Simulation summary

C_i at the asymmetric Σ27 GB of fcc Rh, (1 -4 1)/(-11 -4 5), θ = 35.4°, site at rank 92 of 129 in descending stability according to a machine-learned interatomic potential, solute atoms per area 1.09 nm⁻² by r2SCAN => shortest C–Rh interatomic distance 1.95 angstrom, net atomic charge of the C solute from Bader analysis -0.52 e, volume of the C solute's Voronoi cell 9.8 Å3